formula  space group  system  lab value  functional  remark  theoretical E_g^dir [eV]
Ga3NPAs  No. 44  (010) surface plane, 7.4 Å thin film  -  HSE  -  0.787
Ge3SiC  No. 8  (010) surface plane, 7.3 Å thin film  -  HSE  -  0.860
CdTl2GeSe4  No. 121  (001) surface plane, 6.7 Å thin film  bulk CdTl2GeSe4 (tetragonal, I-42m): band gap = 1.71 eV  HSE  -  0.598
BaCuAs  I41md  (110) surface, 7.8 Å film  -  HSE  -  1.083
In2O3  No. 60  (010) surface plane, 8.3 Å thin film  bulk In2O3 (bixbyite, Ia-3): band gap = 2.9 eV (direct)  HSE06@PBE  -  1.646
InAl2Sb3  C2  (100) surface, 6.7 Å film  -  MS-PBEl  -  0.284
CuBaSeF  No. 129  (100) surface plane, 6.2 Å thin film  CuBaSeF (P4/nmm): band gap = 3.0 eV (298 K, bulk sample, undoped)  HISS+SOC  -  2.571
InGaSSe  Pmn21  (110) surface, 11.8 Å film  -  HSE  doubtful: the cells may differ in a second way, such as a distortion that only some of them made, so their differences needn't come from the stated change  2.500
Ti2HfSe6  No. 162  2D sheet, 2 ML  -  HSEsol  -  0.920
ordered Mg0.4Cd0.2Zn0.4Se  No. 160  (11-20) surface plane, 6.2 Å thin film  -  HSE  -  2.961
ZnCa5O6  No. 12  -  -  HSE  -  5.132
HfCa2O4  No. 55  (100) surface plane, 8.5 Å thin film  -  LDA  -  2.423